We ran r2SCAN meta-GGA on a Eu/ZnTe(110) stack and found that its interface energy per unit area is -3.64 J m-2.
We ran r2SCAN meta-GGA on a TaGe$_2$/Ge(100) stack and found that its interface energy per unit area is 1.09 J m-2.
We ran r2SCAN meta-GGA on a PdSi/AlGaSb$_2$(110) stack and found that its interface energy per unit area is 0.411 J m-2.
We ran r2SCAN meta-GGA on a Sc/InGaP$_2$(001) stack and found that its interface energy per unit area is -3.69 J m-2.
We ran r2SCAN meta-GGA on Os on AlGaSb2(001) and found that its interface energy per unit area is 1.42 J m-2.
When Rh on Cd2SeTe(001) is calculated with r2SCAN meta-GGA, the interface energy per unit area is 0.796 J m-2.
We ran r2SCAN meta-GGA on a CoSi/CdS(10-10) stack and found that its interface energy per unit area is 1.69 J m-2.
When a Zr/AlAs(110) stack is calculated with r2SCAN meta-GGA, the interface energy per unit area is -0.611 J m-2.